{"compound": "interstitial C at the 104° (2 3̄ 5)/(1̄ 0 1̄) asymmetric grain boundary in MnP-type NiSi", "system": "147 sites prescreened with a machine-learned potential, this one at rank 104 from the most stable, 0.79 solute atoms per square nanometre", "method": "PBEsol", "remark": "not checked against measurements; may depend on the cell's size", "segregation energy from its most stable site in bulk NiSi (negative if bound) [eV]": -0.05}